Simulation summary

Within rev-vdW-DF2 on r²SCAN+rVV10 geometries, single Hf atom on suspended single-layer 1H-WSe2 with one V_Se in the top face (remark: the same calculation in r2SCAN+rVV10 missed its lab check) is found to have an adsorption energy at the most stable site, relative to the isolated atom (positive = bound) of 6.26 eV, a transition-state energy relative to the isolated atom, for passage through the sheet of -1.80 eV, an energy relative to an adatom on the pristine sheet at its deepest site of -4.62 eV and a saddle-point energy for permeation through the sheet, relative to an adatom on the pristine sheet of -0.15 eV.
one W atom on free-standing monolayer 1H-WS2 with a vacancy of one W and three of its S neighbours (cut from the upper face) was studied in HSE06+rVV10 on r²SCAN+rVV10 geometries (remark: the same calculation in r2SCAN+rVV10 missed its lab check), where its adsorption energy at the most stable site, relative to the isolated atom (positive = bound) equals 9.58 eV and its energy relative to an adatom on the pristine sheet at its deepest site equals -8.22 eV.
The Al-F complex (substitutional Al and off-center substitutional F on two Mo sites) in Mo (space group Im-3m, #229) (supercell of 108 sites, pair distance 1.99 Å, ideal sites 2.73 Å apart, 1 shared host neighbour, F with 3 neighbouring Mo) was studied in PBEsol on rescaled r²SCAN geometries (remark: the same calculation in r2SCAN missed its lab check on indium's pairs in Cu and Ag; may include binding to the vacancy beside F; may not be converged with the k-mesh), where its binding energy of the complex (positive if association is favoured) equals 0.222 eV.
The complex of an interstitial C atom and a substitutional P_Cu defect in Cu (space group Fm-3m, #225) (separated by 4.04 Å, 1 host atom adjacent to both, 6 Cu around C, 108-site supercell) was studied in r²SCAN (remark: not checked against measurements; may not be converged with the k-mesh), where its binding energy of the complex (positive if association is favoured) equals -0.006 eV.
Within RPBE on r²SCAN+rVV10 geometries, one Al atom on free-standing single-layer h-BN with one missing B atom, under 4% biaxial tensile strain (remark: the same calculation in r2SCAN+rVV10 missed its lab check) is found to have an adsorption energy at the most stable site, relative to the isolated atom (positive = bound) of 10.77 eV and an energy relative to an adatom on the pristine sheet at its deepest site of -10.78 eV.
Fe single atom + V_S(top) + V_S(bottom), same column, in free-standing 1H-MoS2 monolayer was studied in HSE06+rVV10 on r²SCAN+rVV10 geometries (remark: the same calculation in r2SCAN+rVV10 missed its lab check), where its adsorption energy at the most stable site, relative to the isolated atom (positive = bound) equals 3.22 eV, its transition-state energy relative to the isolated atom, for passage through the sheet equals 0.12 eV, its energy relative to an adatom on the pristine sheet at its deepest site equals -2.19 eV and its saddle-point energy for permeation through the sheet, relative to an adatom on the pristine sheet equals 1.16 eV.
Within HSE06+rVV10 on r²SCAN+rVV10 geometries, one Cr atom on free-standing single-layer h-BN from which one hexagonal ring of six atoms is removed (remark: the same calculation in r2SCAN+rVV10 missed its lab check) is found to have an adsorption energy at the most stable site, relative to the isolated atom (positive = bound) of 4.39 eV and an energy relative to an adatom on the pristine sheet at its deepest site of -4.20 eV.
Within RPBE on rescaled r²SCAN geometries, the substitutional-interstitial Cu-C pair (Cu on the Ir site) in Ir (space group Fm-3m, #225) (separated by 4.33 Å, 1 host atom adjacent to both, 6 Ir around C, 108-site supercell) (remark: not checked against measurements) is found to have a binding energy of the complex (positive if association is favoured) of 0.043 eV.
single Cu atom on free-standing monolayer 1H-MoSe2 with a V_MoSe3 vacancy complex (one Mo and three neighbouring Se, cut from the upper face) was studied in RPBE on r²SCAN+rVV10 geometries (remark: the same calculation in r2SCAN+rVV10 missed its lab check), where its adsorption energy at the most stable site, relative to the isolated atom (positive = bound) equals 3.01 eV, its transition-state energy relative to the isolated atom, for passage through the sheet equals -2.96 eV, its energy relative to an adatom on the pristine sheet at its deepest site equals -2.34 eV and its saddle-point energy for permeation through the sheet, relative to an adatom on the pristine sheet equals -2.29 eV.
Within HSE06+rVV10 on r²SCAN+rVV10 geometries, lone magnesium atom on a free-standing one-layer 1T-HfSe2 membrane with one missing Se atom in the top face (remark: the same calculation in r2SCAN+rVV10 missed its lab check) is found to have an adsorption energy at the most stable site, relative to the isolated atom (positive = bound) of 1.70 eV and an energy relative to an adatom on the pristine sheet at its deepest site of -0.62 eV.
single Ru atom on freestanding 1T-HfSe2 monolayer with two Se vacancies at nearest sites on opposite faces was studied in HSE06+rVV10 on r²SCAN+rVV10 geometries (remark: the same calculation in r2SCAN+rVV10 missed its lab check; the empty opening is metastable), where its adsorption energy at the most stable site, relative to the isolated atom (positive = bound) equals 6.38 eV, its transition-state energy relative to the isolated atom, for passage through the sheet equals -4.86 eV, its energy relative to an adatom on the pristine sheet at its deepest site equals -2.28 eV and its saddle-point energy for permeation through the sheet, relative to an adatom on the pristine sheet equals -0.77 eV.
Within HSE06+rVV10 on r²SCAN+rVV10 geometries, single V atom on freestanding 1T-HfSe2 monolayer with two Se vacancies at nearest sites on opposite faces (remark: the same calculation in r2SCAN+rVV10 missed its lab check; the empty opening is metastable) is found to have an adsorption energy at the most stable site, relative to the isolated atom (positive = bound) of 3.53 eV and an energy relative to an adatom on the pristine sheet at its deepest site of -0.82 eV.